First-principles data

Compound; Case; Method; Remark; ΔEf (charge -1) [eV]
one Cl atom replacing one O atom in amorphous In-Ga-Zn oxide (In:Ga:Zn atomic ratio 3:2:1); at an O site originally bonded to Zn at 2.01 Å, In at 2.04 Å, In at 2.10 Å, Fermi level at the conduction band minimum, against ½Cl2 and ½O2; r2SCAN; "a learned potential made the glass; not checked against measurements; one site in one model; the ion has left its site, so it's more like an interstitial near a neutral vacancy; in a larger cell the conduction band may take its electrons"; 2.30
O interstitial in amorphous In-Zn-O (In:Zn = 5:1); at a site where it rests at charge 0 as a peroxide ion, with O bonded to In at 2.19 Å, In at 2.20 Å, In at 2.64 Å, and O bonded to In at 2.13 Å, In at 2.29 Å, Fermi level at the conduction band minimum, against ½O2; DD-PBE0; "a learned potential made the glass; not checked against measurements, and a related check on crystals missed; a single hole may be bound too weakly; one site in one model"; 0.54